Simulation summary

hybrid DFT (HSE06) gives BaAg2SnS2Te2 (space group C2) a density of 5.379 g/cm³, a mean distance to the nearest neighbour of 2.635 Å, a lattice constant a of 10.29 Å, a lattice constant b of 8.569 Å, a lattice constant c of 7.278 Å and a β of the conventional cell of 130.4 °.

hybrid DFT (HSE06) predicts that Ag2CoAl3 (space group P4/mmm) has a calculated band gap of 0.00 eV.